First-principles data

HgInPSe (R3m) / HSE06 + SOC / thermoelectric power of the undoped crystal at 300 K: -707 μV/K / thermoelectric power of the undoped crystal at 600 K: -370 μV/K / thermoelectric power of the undoped crystal at 900 K: -242 μV/K
Ca4SbPO (I4mm) / r2SCAN + SOC / thermoelectric power of the undoped crystal at 600 K: -324 μV/K